First-principles data

EuCuGe3 [I4mm] was studied in vdW-DF2, where its average DOS within approximately ±0.2 eV of the Fermi level equals 0.597 states/eV per atom, its DOS spin polarization near EF equals 49.14 % and its highest spin magnetic moment among all atomic sites equals 6.594 Bohr magnetons.